Calculated properties

Zn16IrSi15O48 (P1) / r²SCAN / shear modulus of elasticity: 46 GPa / elastic modulus: 116 GPa
CaB2N2H10 (C2) / r2SCAN+rVV10 / depth of the hole polaron level: 2.19 eV / self-trapping energy for holes: 0.793 eV
ScRuSn (P-62m) / r²SCAN / cell volume per atom: 18.6 Å³/atom
4Hc-TaSe2 (P63mc) / r2SCAN+rVV10 (remark: the magnetic order is undecided) / largest local moment: 0.40 Bohr magnetons
α-LaB3O6 / HSE06 / optical dielectric constant: 3.02 / lowest Γ-point optical vibrational wavenumber: 101 cm-1 / top of the phonon spectrum at Γ with the LO–TO correction applied: 1570 cm-1
Mg2SeS (P-4m2) / r2SCAN+rVV10 / cell volume per atom: 24.2 Å³/atom
Rb3Tl3Bi2 (Cmcm) / r2SCAN+rVV10 / cell volume per atom: 39.6 Å³/atom
CdZn3O4 (P3m1) / DD-RSH-CAM with spin-orbit coupling / theoretical difference between the lowest direct and fundamental band gaps (E_dir − E_g) in DD-RSH-CAM: 0.00 eV
SnGe7Te8 (R3m) / r2SCAN+rVV10 / calculated density: 6.13 g cm⁻³ / formation energy ΔE_cp relative to the most competing phases: 30 meV per atom / cohesion energy: 3.31 eV per atom
HoCoGa3Ge (I4mm) / PBEsol / shear modulus of elasticity: 56 GPa / elastic modulus: 141 GPa
In28Ga3SbO48 (P-1) / r²SCAN / theoretical energy band gap: 0.57 eV
KAs4O6(N3) (P6/mmm) / HSE06 / cell volume per atom: 16.8 Å³/atom
Sr2Pt5Cu5 (Cmmm) / r²SCAN / shear modulus of elasticity: 52 GPa / elastic modulus: 138 GPa
Ag2ZnIn2S5 (Cm) / DD-r2SCANH with spin-orbit coupling / DD-r²SCANH E_g(min. direct) − E_g(fundamental): 0.00 eV
Ni3In2Se2 (R-3m) / r2SCAN+rVV10 / magnetic moment per atom: 0.00 μ_B/atom
Ac2ZnIn (Fm-3m) / r²SCAN / K_0: 42 GPa